Calculated properties

rev-vdW-DF2 gives RhCl(CO)2(ads) → RhCl(CO)(ads) + CO(ads) on Si-covered Rh(111), initial Si coverage 9.9 atoms nm⁻² (1.01 nm² cell) a Rh-C distance in the transition state (breaking bond) of 2.85 Å, a magnitude of the transition state's imaginary frequency (rigid slab) of 44 cm-1, a net Bader charge on the adsorbate in the transition state of -1.81 e and a zero-point correction to the forward barrier of -0.04 eV.